With r²SCAN, we obtain for monoclinic CsMn2Bi2 (space group C2/m, #12) a magnetization M of 0.00 μ_B/atom. Calculations on orthorhombic LaFeH5 (space group Immm, #71) with GGA-PBE yield a magnetization M of 0.00 μ_B/atom. Calculations on LiCrSe2 (space group P-3m1) with r²SCAN+rVV10 (remark: the magnetic order is undecided) yield a magnetization M of 0.75 μ_B/atom. Calculations on tetragonal Ac2Cu2O5 (space group P4/mbm, #127) with r²SCAN yield a magnetization M of 0.00 μ_B/atom. Calculations on hexagonal BaGa(BO3)F2 (space group P63/m, #176) with r²SCAN yield a magnetization M of 0.00 μ_B/atom. Calculations on ScCo4Zn (space group F-43m) with r²SCAN yield a magnetization M of 0.98 μ_B/atom. Calculations on tetragonal LaPdSi3 (space group I4mm, #107) with r²SCAN+rVV10 yield a magnetization M of 0.00 μ_B/atom. Calculations on Sr5Gd2Se4S4 (space group Cmmm) with GGA-PBE yield a magnetization M of 0.00 μ_B/atom. Calculations on tetragonal Ac2TlSb4 (space group P-4m2, #115) with r²SCAN+rVV10 yield a magnetization M of 0.00 μ_B/atom. Calculations on orthorhombic Sr2SnS4 (space group Ama2, #40) with GGA-PBE yield a magnetization M of 0.00 μ_B/atom. Calculations on TiCu3 (space group Pmmn) with GGA-PBE yield a magnetization M of 0.00 μ_B/atom. Calculations on tetragonal cesium azide (CsN3) (space group P4/mmm, #123) with r²SCAN+rVV10 yield a magnetization M of 0.00 μ_B/atom.